Zn₅Pt₄Ni [P4/mmm] | r²SCAN | formation enthalpy: -0.55 eV/atom
Ga₃PdSr [Cmcm] | r²SCAN | hyperbolic bandwidth: 0.00 eV | ⟨ε2^inter⟩ (800–2500 nm): 42
Al₃Ga₄Zn₂ [P3m1] | r²SCAN | average volume of zinc atoms by Bader partitioning: 16.5 Å³ | average volume of gallium atoms by Bader partitioning: 17.9 Å³ | average volume of aluminum atoms by Bader partitioning: 14.9 Å³
calcium cyanamide [R-3m] | r²SCAN | electric field gradient (EFG) Vzz at nitrogen nuclei: 1.49 ×10²¹ V/m² | η of the EFG at N: 0.00 | modulus of the nitrogen nuclear quadrupole coupling e²Qq/h: 0.736 MHz | highest-frequency N NQR line: 0.552 MHz
Rh₃PdTe₆ [R3] | r²SCAN | computed band gap Eg: 0.00 eV
C₁₃H₁₀BrF₃N₂O₂ [P-1] | r²SCAN with spin–orbit coupling | valence-band spin-splitting energy: 0.00 meV | α (VB spin splitting): 0.00 eV Å | conduction-band spin splitting: 0.00 meV | conduction band spin splitting parameter αc: 0.00 eV Å
Sn₂Mg₂KRb₃ [Pm] | r²SCAN | modulus of the magnesium nuclear quadrupole coupling e²Qq/h: 19.4 MHz | highest-frequency Mg NQR line: 5.81 MHz
tin antimonide [Cmcm] | r²SCAN+rVV10 | volume-specific absorption cross-section σ_abs/V of a small sphere in H₂O (400–700 nm): 7.3 μm²/μm³ | volume-specific absorption cross-section σ_abs/V of a small sphere in H₂O (700–1350 nm): 2.4 μm²/μm³
Tl3InCr2Se6 [C2/m] | r²SCAN+rVV10 | average Bader charge of Tl: 0.55 e | average Bader charge of In: 1.22 e | average Bader charge of Cr: 1.27 e | average Bader charge of Se: -0.90 e
RuAg₂TlCl₆ [R-3] | r²SCAN+rVV10 | electric field gradient (EFG) Vzz at thallium nuclei: -9.76 ×10²¹ V/m² | η of the EFG at Tl: 0.00 | electric field gradient (EFG) Vzz at silver nuclei: 4.03 ×10²¹ V/m² | η of the EFG at Ag: 0.01 | electric field gradient (EFG) Vzz at ruthenium nuclei: 17.7 ×10²¹ V/m² | η of the EFG at Ru: 0.10
NpYBr₆ [C2] | r²SCAN+rVV10 shifted to the HSE06 gap | direct absorption onset at α = 1 μm⁻¹: 3.46 eV | computed blueshift of the absorption onset from the bandgap: 0.12 eV | direct absorption onset at α = 10 μm⁻¹: 4.31 eV | 589 nm absorption coefficient due to k-conserving transitions: 0.00 per μm | ideal PCE at 0.5 μm absorber thickness (direct transitions only): 1.0 %
Ga₂Rh₅Si [Pbam] | r²SCAN | real dielectric function ε1(633 nm): 1.2 | imaginary part of the dielectric function at 633 nm: 31